DFT results

NdS(100) contact on SmSF(001) by r2SCAN+rVV10 with HSE06 band edges (remark: this method failed a lab check: a barrier's change between two metals on one substrate; 4f levels left out) → ΦBn -0.425 eV, ΦBp 2.46 eV
Cr3Si(110) contact on Rb2PtS2(011) by r2SCAN+rVV10 with HSE06 band edges (remark: this method failed a lab check: a barrier's change between two metals on one substrate) → ΦBn 0.598 eV, ΦBp 1.81 eV
Imm2 Cu2SnTe3(010) on I-42m Cu2CdGeTe4(110) by r2SCAN+rVV10 with HSE06 band edges (remark: this method failed a lab check: a barrier's change between two metals on one substrate) → ΦBn 0.0385 eV, ΦBp 0.487 eV
Mo(110) bonded to rutile-structured SnO2(110) by r2SCAN+rVV10 with HSE06 band edges → ΦBn -0.359 eV
P63/mmc Re(0001) on Cmcm MgTi2O5(001) by r2SCAN+rVV10 with HSE06 band edges (remark: this method failed a lab check: a barrier's change between two metals on one substrate) → ΦBn 0.698 eV, ΦBp 3.75 eV
C2 Ni5Ge3(001) on F-43m AlP(110) by r2SCAN+rVV10 with HSE06 band edges (remark: this method failed a lab check: a barrier's change between two metals on one substrate) → ΦBn 0.822 eV, ΦBp 1.44 eV
Ta(110) contact on BiOBr(001) by r2SCAN+rVV10 with HSE06 band edges (remark: this method failed a lab check: a barrier's change between two metals on one substrate) → ΦBn -0.544 eV, ΦBp 3.34 eV
PdSi(011) contact on CaTa4O11(11-22) by r2SCAN+rVV10 with HSE06 band edges (remark: this method failed a lab check: a barrier's change between two metals on one substrate) → ΦBn 0.479 eV, ΦBp 4.47 eV